isolated Fe⁰–Xe⁰ atom pair, lowest electronic state found, relative to the separated-atom limit by scalar-relativistic r²SCAN (remark: not checked against measurements) → energy relative to the separated atoms at R = 1.3 Å 46.34 eV, energy relative to the separated atoms at R = 1.4 Å 30.79 eV, energy relative to the separated atoms at R = 1.5 Å 20.59 eV, energy relative to the separated atoms at R = 1.6 Å 13.85 eV, energy relative to the separated atoms at R = 1.8 Å 6.461 eV, energy relative to the separated atoms at R = 2 Å 2.995 eV
InGaZnO$_4$ in the amorphous phase, Ga atom (neighbours O at 1.84, 1.86, 1.88 and 1.88 Å; nearest metal In at 2.93 Å; 2.84 Å from the defect) at interstitial H (charge +1; as a hydroxyl; nearest metals Ga at 2.5 Å, Zn at 2.5 Å, Zn at 2.7 Å, Ga at 2.7 Å and Ga at 2.8 Å) by HSE06 on r²SCAN geometries (remark: such values missed their lab check; a learned potential made the glass; includes a lasting rearrangement of the glass) → ⁷¹Ga C_Q 19.3 MHz, electric field gradient asymmetry parameter 0.46
am-Al$_2$O$_3$ with a surface OH concentration of 7.2 per nm², surface Al atom (bonded to 5 O, and to N of the adsorbate; 1.8 Å below the adsorbate-free surface's top heavy atom) beside intact adsorbed Mo(NMe2)4, adsorbed at a surface density of 0.90 × 10¹⁴ per cm² by HSE06 ΔSCF on r²SCAN+rVV10 geometries (remark: its lab check passed, but had no case like this; one small patch, and a learned potential made the glass; the surface is metastable, as it has a lower form; its calibration, in a metal, may not carry over; at best metastable, as a reacted form is lower) → Al 2p3/2 binding energy (referenced to the vacuum level of the adsorbate-free surface, calibrated to one measured line) 79.44 eV
Ge (Fd$\bar{3}$m, #227), H interstitial at the (111) intrinsic stacking fault, q = +1 by r²SCAN (VASP) (remark: not checked against measurements) → minimum segregation energy over the fault sites (E$_{seg}$ < 0 when bound) -0.065 eV
dehydrated a-SiO$_2$ (strained, exposed Si sites, 1.4 free OH nm⁻²), Cl atom (bonded to Al, and to Si of the surface) of intact adsorbed AlMe2Cl, adsorbed at a surface density of 0.69 × 10¹⁴ per cm² by r²SCAN ΔSCF on r²SCAN+rVV10 geometries (remark: not checked against measurements; one small patch, and a learned potential made the glass; the surface is metastable, as it has a lower form; at best metastable, as a reacted form is lower) → core-level Cl 2p3/2 binding-energy shift (relative to Cl bonded to Al in gaseous AlMe2Cl) 1.09 eV, initial-state part of the Cl 2p3/2 shift (relative to Cl bonded to Al in gaseous AlMe2Cl) 2.06 eV, final-state (screening) part of the Cl 2p3/2 shift (relative to Cl bonded to Al in gaseous AlMe2Cl) -0.97 eV
conversion of gas-phase Mo(CO)6 to solid elemental molybdenum and 6 equiv of CO gas by ωB97M(2) with measured sublimation enthalpies (remark: the same calculation in ωB97M-V missed its lab check) → enthalpy of reaction at 298 K 3.05 eV
SiClOH adsorbed on Si-terminated Mo3Si(110) by RPBE//rev-vdW-DF2 (remark: the same calculation in rev-vdW-DF2 missed its lab check) → formation energy relative to H$_2$O(g), SiH$_4$(g), HCl(g) and H$_2$(g) -1.66 eV
wurtzite CoO(0001) with 5.7 bridging OH per nm² (a model of cobalt's native oxide) versus amorphous SiO2 with 4.1 OH per nm², initial uptake of tetraisopropoxohafnium with no inhibitor, P$_{prec}$ = 10 Pa by transition-state theory on HSE06-D3(BJ)//r²SCAN+rVV10 (no better than guessing on published processes) (remark: r2SCAN+rVV10 missed its lab check on sticking probabilities; first steps on ideal surfaces, not a film's selectivity; one patch of a glass that a learned potential made; the slab has a lower form; this approach missed its lab check on selectivity; uptake on oxidised Co may be too high) → log10 of the uptake rate ratio, surface-oxidized Co versus SiO$_2$, 150 °C 0.0, log10 of the uptake rate ratio, surface-oxidized Co versus SiO$_2$, 250 °C 0.0, log10 of the uptake rate ratio, surface-oxidized Co versus SiO$_2$, 350 °C 0.0
rutile TiO$_2$ codoped with 1 Ca_Ti and 2 F_O per 8 f.u., most stable configuration found, cell and ions fully relaxed, P1 symmetry, ideal rutile axes (a ≤ b) by r²SCAN+rVV10 (remark: this method missed its lab check; undoped rutile TiO2 comes out much too soft) → frequency of the a-polarised soft phonon 144 cm^-1, soft-mode frequency along the b axis 82 cm^-1, soft-mode wavenumber along c 134 cm^-1, Δε$_{soft}$/ε$_{ion}$ along a 0.17, fractional soft-mode contribution to ε$_{ion}$ along b 0.12, soft-mode fraction of the ionic dielectric constant along c 0.27
Si(110)–SiO$_2$ interface, Si atom (bonded to 1 H at 1.58 Å, 1 O at 1.64 Å and 2 Si at 2.32 to 2.37 Å; bonded to the added H; 0.7 Å into the Si from the interface) at interstitial H (charge +1; 1.2 Å into the Si from the interface) in a stack by r²SCAN ΔSCF on HSE06 geometries (remark: atoms' shifts narrowly missed their lab check; one small model of the interface; includes a wider rearrangement of the stack; the frozen core made Si's shifts 12% too large in test molecules) → Si 2p core-level shift relative to the same atom in the defect-free structure 1.20 eV
Si substituting for Se in free-standing monolayer InSe by r²SCAN+rVV10 (remark: a lower bound, as the guest's own compounds aren't counted; not checked against measurements) → E$_{form}$ of the neutral defect, In-rich, Si reference: diamond-structure bulk 2.10 eV, E$_{form}$ of the neutral defect, Se-rich, Si reference: diamond-structure bulk 3.30 eV
WO3 (P21/c), interstitial Si by r2SCAN meta-GGA → closest silicon–oxygen distance, charge state +4 1.66 Å
second transition state in the aqueous cleavage of the In-O bond of In(OH)2(H2O)-OGa(OH)2(H2O) (a cluster model of an oxide of In, Ga, Zn or Sn, such as IGZO or ITO) by HF2⁻, 3 further explicit waters, etchant at 1 mol/L, a path on which the metal first binds the new group; at this point: In-F forms by B3LYP-D4/C-PCM → In–O(leaving group) distance 2.140 Å, imag. freq. (abs. value) 72 cm^-1, In···F distance for the bond being formed 2.978 Å, angle of the bond being formed to the leaving-group bond 57 deg
surface decomposition of CH$_3$CCHCCH$_3$* to CH$_3$CCHCCH$_2$* + H* on the Al termination of θ-CuAl$_2$(001) by RPBE//rev-vdW-DF2 (remark: not checked against measurements) → Δ$_r$E for separately adsorbed species 0.11 eV
aqueous complexation reaction [Fe(H$_2$O)$_6$]³⁺ + C$_4$H$_4$NO$_2$⁻ = [Fe(C$_4$H$_5$NO$_2$)(OH)(H$_2$O)$_4$]²⁺ + H$_2$O, ligand, in any protonation state: succinimidate by r²SCAN-D4/SMD//B3LYP-D4 with 12 explicit outer waters (remark: the same calculation in ωB97M-V/SMD missed its lab check; the method's mean absolute error on like measurements is 1.9 log units; a structure keeps a stray imaginary mode) → log stability constant (log₁₀ K) at 25 °C 7.0
Y-doped ferroelectric orthorhombic ZrO$_2$ (Pca2_1, 12.5% of cation sites) with charge-compensating vacancies on 3.12% of the O sites and the dopants successively filling adjacent cation planes perpendicular to the a axis, stress-free Zr$_{28}$Y$_4$O$_{62}$ supercell, lowest-barrier unconstrained polarization reversal pathway found in 32 f.u. by DFT-LDA (remark: not checked against measurements; the polar phase is strongly distorted) → polarization switching barrier 4.0 meV per formula unit